First-principles data

At the HSE06@PBE level, the (010) facet of GaAlSe3 (gallium aluminum selenide) (Cm, no. 8) (slab thickness = 3.8 Å) shows an electron affinity (EA) of 3.94 eV.
Experiment gives TiO2 (rutile, P42/mnm) an electron affinity of 3.9 eV (approximate). At the vdW-DF-cx level, the (100) facet of titanium dioxide(B) (slab thickness = 17.5 Å) (remark: doubtful: a label or description may not fit the structure that was computed) shows an electron affinity (EA) of 4.18 eV.
According to LAK, the (100) surface of NaNO2 (Imm2) (7.1 Å film) has an electron affinity (EA) of 3.01 eV.
At the r2SCAN level, a free-standing 2D crystal of BAs (boron arsenide) (P6_3/mmc, no. 194) (number of layers: 5) shows an electron affinity (EA) of 5.10 eV.
According to HSE06@PBE, a (001)-cut slab of CaCl2 (calcium chloride) (approximately 10 Å thick, with Ba on the outermost Ca sites) has an electron affinity (EA) of 0.99 eV.
According to r2SCAN+rVV10, a sheet of SnZnTe2 (R3m) (2 layers) (remark: doubtful) has an electron affinity (EA) of 5.65 eV.
At the r2SCAN level, the (11-20) facet of MgCdTe2 (magnesium cadmium telluride) (R3m, no. 160) (slab thickness = 6.9 Å) shows an electron affinity (EA) of 3.39 eV.
According to r2SCAN+D3(BJ), a free-standing 2D crystal of BiSb5Te9 (Cm, no. 8) (number of layers: 2) has an electron affinity (EA) of 4.26 eV.
At the PBEsol level, the (001) facet of ScGaO3 (scandium gallium oxide) (Pnma, no. 62) (slab thickness = 5.0 Å) shows an electron affinity (EA) of 3.63 eV.
At the PBE+D3(BJ) level, a free-standing 2D crystal of In2TeSe (R3m, no. 160) (number of layers: 3) (remark: doubtful) shows an electron affinity (EA) of 4.76 eV.
According to RPBE+D3(BJ), a free-standing 2D crystal of ZnCl2 (zinc chloride) (R-3m, no. 166) (number of layers: 2) has an electron affinity (EA) of 3.26 eV.
At the HSE06 level, a (010)-oriented GaInS2Te surface (Imm2, no. 44) (slab thickness = 15.0 Å) shows an electron affinity (EA) of 3.03 eV.
At the LDA level, the (110) facet of HfTiO4 (hafnium titanate) (Pmc2_1, no. 26) (slab thickness = 7.1 Å) shows an electron affinity (EA) of 4.42 eV.
According to optB88-vdW, a free-standing 2D crystal of 1T-hafnium disulfide (P-3m1, no. 164) (number of layers: 3) (remark: doubtful: the cell isn't fully relaxed) has an electron affinity (EA) of 5.44 eV.
According to LDA, the (11-20) facet of GaAlN2 (gallium aluminum nitride) (P3m1, no. 156) (slab thickness = 9.5 Å) has an electron affinity (EA) of 3.94 eV.
According to r2SCAN, a (001)-oriented cubic scandium nitride surface (slab thickness = 6.8 Å) has an electron affinity (EA) of 3.08 eV.
At the HSE06 level, a free-standing 2D crystal of PtS2 (platinum disulfide) (P-3m1, no. 164) (number of layers: 2) shows an electron affinity (EA) of 4.61 eV.
According to r2SCAN, the (010) facet of In5GaAs6 (indium gallium arsenide) (Cm, no. 8) (slab thickness = 19.5 Å) has an electron affinity (EA) of 4.49 eV.
As measured, the (110) surface of GaAs (F-43m) has an electron affinity of 4 eV ((110) face, disordered oxygen-covered surface, in UHV). At the WC level, the (110) surface of zinc-blende GaAs (F-43m) (8.2 Å film) shows an electron affinity (EA) of 3.85 eV.
According to r2SCAN, a (110)-oriented tetragonal zinc fluoride surface (slab thickness = 13.6 Å) has an electron affinity (EA) of 4.77 eV.
Measurements on BN (cubic, F-43m) find an electron affinity of -0.3 eV. At the LDA level, a free-standing 2D crystal of BN (boron nitride) (P-6m2, no. 187) (number of layers: 4) (remark: doubtful) shows an electron affinity (EA) of 1.94 eV.
According to PBEsol, the (101) facet of LiCuS (lithium copper sulfide) (P4_2/mmc, no. 131) (slab thickness = 12.7 Å) has an electron affinity (EA) of 2.67 eV.
At the HSE06@PBE level, the (001) facet of high-temperature clinoenstatite (magnesium metasilicate) (slab thickness = 9.8 Å) shows an electron affinity (EA) of 2.54 eV.
According to r2SCAN, the (100) surface of SnGeSi (C2/m) (18.6 Å film, hydrogen-capped) has an electron affinity (EA) of 3.96 eV.
According to HSE06, a free-standing 2D crystal of BiInSb4Se6Te3 (remark: doubtful) has an electron affinity (EA) of 4.63 eV.
At the LDA level, a (001)-cut slab of NaCl (sodium chloride) (approximately 14 Å thick, with Ag on the outermost Na sites) shows an electron affinity (EA) of 4.23 eV.
At the HSE06@PBE level, a free-standing 2D crystal of HfSSe (P3m1, no. 156) (number of layers: 2) (remark: doubtful) shows an electron affinity (EA) of 4.74 eV.
At the PBE level, the (010) facet of Y2ScNbO7 (yttrium scandium niobium oxide) (Cm, no. 8) (slab thickness = 14.4 Å) shows an electron affinity (EA) of 1.78 eV.
According to LAK, a (001)-cut slab of NaAsF6 (sodium hexafluoroarsenate) (with a thickness of about 8 Å, orientation given in the ordered crystal's own axes) has an electron affinity (EA) of 4.21 eV.
At the PBE level, a free-standing 2D crystal of ZnSnBr6 (zinc tin bromide) shows an electron affinity (EA) of 4.94 eV.
According to HSE06@PBE, a free-standing 2D crystal of Ga2SeS (P3m1, no. 156) (number of layers: 2) has an electron affinity (EA) of 3.46 eV.
At the PBEsol level, a (100)-oriented Cd2SSe surface (Pmn2_1, no. 31) (slab thickness = 4.2 Å) shows an electron affinity (EA) of 3.85 eV.